{"compound": "ordered Sn₀.₂₅Si₀.₂₅Ge₀.₅", "space_group": "P3m1, trigonal", "system": "ε_biaxial = +2%, strain plane (0001)", "method": "DFT (LDA)", "lattice constant a [Å]": 4.146, "lattice constant c [Å]": 6.703}
{"compound": "ordered YSc₀.₅AlIn₀.₅N₃", "space_group": "C2/m, monoclinic", "method": "PET-OMat-S (machine-learned potential)", "shear modulus (Hill average) [GPa]": 102.3, "Young's modulus (Hill average) [GPa]": 243.6, "highest zone-centre vibration of the computed cell [cm⁻¹]": 641.0, "energy of mixing from Y2Sc3InN6 and Y2Al3InN6 in the C2/m structure [meV/atom]": 46.30, "Poisson's ratio (Hill average)": 0.191, "longitudinal speed of sound in a polycrystal [km/s]": 6.995}
{"compound": "CoMgGeO₄", "space_group": "Imma, orthorhombic", "method": "DFT-PBE", "largest spin moment on one atom [μB]": 2.662}
{"compound": "Ga₃PAs₂ (100)", "space_group": "Pmn2₁, orthorhombic", "system": "5.9-Å-thick slab", "method": "DFT-PBEsol", "electron affinity [eV]": 4.9}
{"compound": "iron monoboride (001)", "space_group": "Cmcm, orthorhombic", "system": "4.4-Å-thick slab", "experimental value": "bulk FeB (Pnma): band gap 0 eV (a metal, no gap)", "method": "DFT (LDA)", "calculated band gap [eV]": 0.0}
{"compound": "VZr₃O₈", "space_group": "Immm, orthorhombic", "method": "PET-OMat-S (machine-learned potential)", "lowest optical phonon at the zone centre (negative if imaginary) [cm⁻¹]": -102.3}
{"compound": "SnZrS₂Se₂", "space_group": "Pm, monoclinic", "system": "2D sheet, 1-layer", "method": "optB86b-vdW", "remark": "doubtful: it includes the strain energy of another functional's geometry", "formation energy [eV/atom]": -0.8}
{"compound": "TiZrHfN₃ (010)", "space_group": "Imm2, orthorhombic", "system": "4.5-Å-thick slab", "method": "DFT-PBE", "mean distance to the nearest neighbour [Å]": 2.172, "distance between the film's outermost nuclei [Å]": 2.507, "shortest distance between two atoms [Å]": 2.150}
{"compound": "indium monotelluride", "system": "substitutional Br impurity at the Te site in a sheet, 1 in every 18 substituted", "method": "DFT-PBE", "remark": "doubtful", "substitution energy [eV]": 0.2}
{"compound": "rock-salt lead(II) sulfide (001)", "space_group": "Fm3̄m, cubic", "system": "8.8-Å-thick slab", "experimental value": "bulk PbS (rocksalt, Fm-3m): smallest direct gap 0.41 eV (300 K)", "method": "GLLB-SC", "calculated smallest direct gap [eV]": 1.798}
{"compound": "HfZr", "space_group": "P-6m2", "system": "(11-20) surface, 12.9 Å film", "method": "r²SCAN+rVV10", "calculated band gap [eV]": 0.0}
{"compound": "Li4TaNb3O12", "space_group": "R3", "method": "DFT (LDA)", "remark": "doubtful: it includes the strain energy of another functional's geometry", "energy of mixing from LiTaO3 and LiNbO3 in the R3c structure [meV/atom]": 0.876}
{"compound": "Ruddlesden–Popper Zr₂Ba₃O₇", "system": "substitutional As impurity at the O site (site 2 of 3), doped with 14.3% arsenic", "method": "HSE03", "remark": "doubtful", "net spin moment of the cell [μB]": 0.333, "largest spin moment on one atom [μB]": 0.137}
{"compound": "MoW₂S₃Se₃", "space_group": "Cm, monoclinic", "method": "PBE+D3(BJ)", "formation energy [eV/atom]": -0.8}
{"compound": "PbHfS3", "space_group": "Pnma", "system": "(010) surface, 7.6 Å film", "method": "DFT-PBE", "surface energy [J/m2]": 0.4}
{"compound": "SnTaS₄", "space_group": "P2/m, monoclinic", "system": "2D sheet, 1-layer", "method": "PBE+D3(BJ)", "calculated band gap [eV]": 0.0}